We ran r2SCAN+U on orthorhombic divanadium pentoxide in No. 59 and found that its shear modulus is 35 GPa and its elastic modulus is 88 GPa.
We ran PBEsol on Lu4N3 in I-43m and found that its bulk elastic modulus is 139 GPa.
When Cs2LuGaO4 in No. 1 is calculated with r2SCANh, the mean atomic volume is 21.5 Å3/atom.
When GeSiAs in No. 166 is calculated with r2SCAN+D4, the formation energy is -0.01 eV per atom.
When Ba9Zr8SnO27 in No. 162 is calculated with r2SCAN, the formation energy is -3.48 eV per atom.
We ran r2SCAN+U on CrNbO4 in C2/m and found that its wavenumber of the lowest optical phonon at the Γ point is 109 cm⁻¹.
We ran r2SCAN on NiCu3Ga4Al4 in No. 215 and found that its formation energy is -0.24 eV per atom.
We ran r2SCAN on Mo2RuAl4B2 in Pmmm and found that its bulk elastic modulus is 201 GPa.
When LuB3O6 in No. 161 is calculated with G0W0 from r2SCAN (with r2SCAN's spin-orbit coupling added), the calculated lowest direct G₀W₀ quasiparticle gap including SOC is 8.17 eV and the calculated minimum direct gap minus fundamental gap from G0W0 with spin-orbit coupling is 0.16 eV.
We ran r2SCAN+rVV10 on zinc-blende ruthenium monocarbide (ISPIN = 1) and found that its calculated minimum direct band gap is 1.19 eV.
We ran r2SCAN+U on MoO(PO4) in No. 9 and found that its bulk elastic modulus is 65 GPa.
We ran r2SCAN on Sc3BiSb2 in No. 71 and found that its shear modulus is 39 GPa and its elastic modulus is 99 GPa.